Simulation summary

* formation of Al(CH$_{2}$)(CH$_{3}$)Cl and H$_{2}$ from Al(CH$_{3}$)$_{2}$Cl and a free H atom via gas-phase abstraction: PBE0-D3(BJ)//ωB97X-D3(BJ) (remark: the same calculation in ωB97M-V missed its lab check on activation energies) doublet TS enthalpy relative to isolated reactants (T = 298 K) 19.2 kJ/mol
* gas-phase formation of Sc(SiH$_{3}$)Cl$_{2}$ and HCl from ScCl$_{3}$ and SiH$_{4}$ by silylation: PBE0-D3(BJ)//ωB97X-D3(BJ) (remark: not checked against measurements; the saddle lies below the separated products) enthalpy of activation at 298 K (singlet pathway, from separated reactants) 137.4 kJ/mol
* gas-phase reaction Ti(N(CH3)2)4 → Ti(CH3NCH2)(N(CH3)2)2 + HN(CH3)2: ωB97M(2)//PBE0-D3(BJ) (remark: the same calculation in ωB97M-V missed its lab check on main-group barriers; the saddle lies below the separated products) activation enthalpy at 298 K (one step) 148.5 kJ/mol
* gas-phase protolysis Ir(MeCp)(cod) + HCl → Ir(cod)Cl + MeCpH, MeCpH: 1-methylcyclopentadiene, cod: 1,5-cyclooctadiene: PW6B95-D3(BJ)//ωB97X-D3(BJ) (remark: the same calculation in ωB97M-V missed its lab check on activation energies; the saddle lies below the separated products) enthalpy of activation at 298 K (singlet pathway, from separated reactants) 89.7 kJ/mol
* gas-phase reaction PH2(tBu) + H2O → PH2(OH) + isobutane: ωB97M(2)//PBE0-D3(BJ) (remark: not checked against measurements; the barrier from the reactants' complex may be much higher) one-step activation enthalpy at 298 K relative to the separated reactants 304.0 kJ/mol
* gas-phase reaction AsF3 + H2O → AsF2(OH) + HF: r2SCAN-D4//PBE0-D3(BJ) (remark: not checked against measurements; the barrier from the reactants' complex may be much higher) one-step activation enthalpy at 298 K relative to the separated reactants 60.3 kJ/mol
* gas-phase reaction SnI4 + H2O → SnI3(OH) + HI: CCSD(T)//PBE0-D3(BJ) (remark: not checked against measurements; the barrier from the reactants' complex may be much higher) one-step activation enthalpy at 298 K relative to the separated reactants 92.1 kJ/mol
* gas-phase reaction Nb(OiPr)5 → Nb(OH)(OiPr)4 + propene: ωB97M-V//PBE0-D3(BJ) (remark: not checked against measurements) enthalpy of activation at 298 K (one step) 222.3 kJ/mol, Gibbs free energy of activation at 298 K and 1 bar (one step) 223 kJ/mol, Gibbs free energy of activation at 500 K and 1 bar (one step) 224 kJ/mol, Gibbs free energy of activation at 700 K and 1 bar (one step) 224 kJ/mol
* gas-phase reaction VMe4 + NH3 → VMe3(NH2) + CH4: ωB97M-V//PBE0-D3(BJ) (remark: not checked against measurements; the barrier from the reactants' complex may be much higher) one-step activation enthalpy at 298 K relative to the separated reactants 72.9 kJ/mol, apparent Gibbs free energy barrier of the single step at 298 K and 1 bar, relative to infinitely separated reactants 119 kJ/mol, apparent Gibbs free energy barrier of the single step at 500 K and 1 bar, relative to infinitely separated reactants 150 kJ/mol, apparent Gibbs free energy barrier of the single step at 700 K and 1 bar, relative to infinitely separated reactants 182 kJ/mol
* gas-phase ligand exchange Si(CH3)3(N(CH3)2) + AlH3 → SiH(CH3)3 + AlH2(N(CH3)2): PW6B95-D3(BJ)//ωB97X-D3(BJ) (remark: not checked against measurements) enthalpy of activation at 298 K (singlet pathway, from separated reactants) -25.6 kJ/mol
* the gas-phase reaction InMe2(OiPr) + H2O → InMe(OH)(OiPr) + CH4: CCSD(T)//PBE0-D3(BJ) (remark: not checked against measurements; the barrier from the reactants' complex may be much higher) one-step activation enthalpy at 298 K relative to the separated reactants 63.3 kJ/mol
* gas-phase reaction AlH2(hfac) → Al(hfac) + H2, hfac: hexafluoroacetylacetonate: RPBE//ωB97M-V (remark: the same calculation in ωB97M-V missed its lab check on main-group barriers) activation enthalpy at 298 K (one step) 285.9 kJ/mol
* gas-phase reaction TiCl3(OiPr) → TiCl3(OH) + propene: ωB97M-V//PBE0-D3(BJ) (remark: not checked against measurements) enthalpy of activation at 298 K (one step) 191.5 kJ/mol, Gibbs free energy of activation at 298 K and 1 bar (one step) 189 kJ/mol, Gibbs free energy of activation at 500 K and 1 bar (one step) 187 kJ/mol, Gibbs free energy of activation at 700 K and 1 bar (one step) 185 kJ/mol
* the gas-phase reaction GaH2(nPr) → GaH3 + propene: ωB97M(2)//PBE0-D3(BJ) (remark: the same calculation in ωB97M-V missed its lab check) enthalpy of activation at 298 K (one step) 124.3 kJ/mol
* the gas-phase protolysis TaI5 + HCl → TaClI4 + HI: ωB97M-V//ωB97X-D3(BJ) (remark: this method missed its lab check on activation energies) enthalpy of activation at 298 K (singlet pathway, from separated reactants) 17.8 kJ/mol
* the gas-phase reaction TiI4 + SiH4 → TiHI3 + SiH3I: PBE0-D3(BJ) (remark: not checked against measurements; the saddle lies below the separated products) one-step activation enthalpy at 298 K relative to the separated reactants 90.1 kJ/mol, single-step activation entropy from isolated reactants at T = 298 K, p = 1 bar -137 J/(mol K)
* the gas-phase reaction As(OEt)3 + NH3 → As(NH2)(OEt)2 + EtOH: PBE0-D3(BJ) (remark: not checked against measurements; the barrier from the reactants' complex may be much higher) one-step activation enthalpy at 298 K relative to the separated reactants 77.7 kJ/mol, single-step activation entropy from isolated reactants at T = 298 K, p = 1 bar -162 J/(mol K)
* gas-phase reaction GeH3(OEt) → GeH2 + EtOH: CCSD(T)//PBE0-D3(BJ) (remark: not checked against measurements) enthalpy of activation at 298 K (one step) 232.7 kJ/mol
* gas-phase reaction MoOCl4 + SiF(OSiH3)3 → Mo(OSi(OSiH3)3)Cl4F, second reactant: a molecular model of a fluoride; surface modeled: silica: r2SCAN-D4//ωB97X-D3(BJ) (remark: not checked against measurements) enthalpy of activation at 298 K (singlet pathway, from separated reactants) 103.7 kJ/mol
* gas-phase reaction BMe2(OiPr) → BMe2(OH) + propene: ωB97M-V//PBE0-D3(BJ) (remark: not checked against measurements) enthalpy of activation at 298 K (one step) 256.8 kJ/mol, Gibbs free energy of activation at 298 K and 1 bar (one step) 252 kJ/mol, Gibbs free energy of activation at 500 K and 1 bar (one step) 250 kJ/mol, Gibbs free energy of activation at 700 K and 1 bar (one step) 248 kJ/mol
* gas-phase reaction MoO2Cl2 + C6H5OH → MoO(OC6H5)(OH)Cl2, second reactant: a molecular model of a phenolic hydroxyl; surface modeled: an oxidised carbon mask, or a resist: ωB97M-V//ωB97X-D3(BJ) (remark: not checked against measurements) enthalpy of activation at 298 K (singlet pathway, from separated reactants) 73.8 kJ/mol
* gas-phase protolysis Pt(MeCp)(CH3)3 + CH3OH → Pt(CH3O)(CH3)3 + MeCpH, MeCpH: 1-methylcyclopentadiene: PW6B95-D3(BJ)//ωB97X-D3(BJ) (remark: the same calculation in ωB97M-V missed its lab check on activation energies; the saddle lies below the separated products) enthalpy of activation at 298 K (singlet pathway, from separated reactants) 88.2 kJ/mol
* gas-phase formation of Ta(SiH$_{3}$)I$_{4}$ and HI from TaI$_{5}$ and SiH$_{4}$ by silylation: r2SCAN-D4//ωB97X-D3(BJ) (remark: not checked against measurements) enthalpy of activation at 298 K (singlet pathway, from separated reactants) 104.6 kJ/mol
* gas-phase reaction NH3 + cyclo[NHSiH2NHSiH2] → NH2SiH2NHSiH2NH2, second reactant: a molecular model of a silazane ring of two Si; surface modeled: silicon nitride: PW6B95-D3(BJ)//ωB97X-D3(BJ) (remark: not checked against measurements; a structure keeps a stray imaginary mode) enthalpy of activation at 298 K (singlet pathway, from separated reactants) 62.5 kJ/mol
* gas-phase reaction Al(CH2CHCH2)(CH3)2 → Al(CH2CHCH)(CH3) + CH4: optB88-vdW//PBE0-D3(BJ) (remark: the same calculation in ωB97M-V missed its lab check on main-group barriers) activation enthalpy at 298 K (one step) 191.4 kJ/mol
* gas-phase reaction Si(OtBu)4 → Si(OH)(OtBu)3 + Me2C=CH2: ωB97M(2)//PBE0-D3(BJ) (remark: not checked against measurements) enthalpy of activation at 298 K (one step) 234.6 kJ/mol
* insertion reaction SnCl$_{4}$ + SiF$_{2}$ → Sn(SiClF$_{2}$)Cl$_{3}$ in the gas phase: CCSD(T)//ωB97X-D3(BJ) (remark: the same calculation in ωB97M-V missed its lab check on activation energies; its basis overbinds saddles with such heavy atoms, so the barrier is probably too low) enthalpy of activation at 298 K (singlet pathway, from separated reactants) 14.8 kJ/mol
* reaction of Ir(CH$_{2}$CHCH$_{2}$)(CO)$_{3}$ with HCOOH to form Ir(HCOO)(CO)$_{3}$ and CH$_{3}$CHCH$_{2}$ in the gas phase: PBE0-D3(BJ)//ωB97X-D3(BJ) (remark: the same calculation in ωB97M-V missed its lab check on activation energies) enthalpy of activation at 298 K (singlet pathway, from separated reactants) 91.7 kJ/mol
* gas-phase reaction CH3CHNH → CH3CN + H2: CCSD(T)//PBE0-D3(BJ) (remark: the same calculation in ωB97M-V missed its lab check on main-group barriers) activation enthalpy at 298 K (one step) 388.1 kJ/mol
* gas-phase reaction Ba(NEtMe)2 → BaH(NEtMe) + MeN=CHMe: PBE0-D3(BJ) (remark: not checked against measurements; the saddle lies below the separated products) enthalpy of activation at 298 K (one step) 97.6 kJ/mol, entropy of activation at 298 K and 1 bar (one step) 3 J/(mol K)
* the gas-phase reaction HfCpCl3 + HOSiH2OSiH2OH → Hf(OSiH2OSiH2OH)Cl3 + CpH, second reactant: a molecular model of a pair of neighbouring silanols; surface modeled: silica: r2SCAN-D4//ωB97X-D3(BJ) (remark: not checked against measurements; a proton relay through the neighboring OH wasn't searched, and can be far lower; another of the model's groups binds in the highest saddle, which may lie too low) enthalpy of activation at 298 K (singlet pathway, from separated reactants) -4.3 kJ/mol
* gas-phase reaction SbI3 + HF → SbFI2 + HI: ωB97M(2)//PBE0-D3(BJ) (remark: not checked against measurements; the barrier from the reactants' complex may be much higher) one-step activation enthalpy at 298 K relative to the separated reactants 73.9 kJ/mol